DFT results

Compound & Case & Method & Remark & E$_{seg}$ at the most favorable segregation site, relative to a substitutional site in bulk Rh (negative if bound) [eV] \\
\hline
fcc Rh Σ3(112)[1$\bar{1}$0] symmetrical tilt grain boundary with In solute & one solute atom per 0.71 nm² & DFT-r2SCAN & this method missed its lab check & -0.36 \\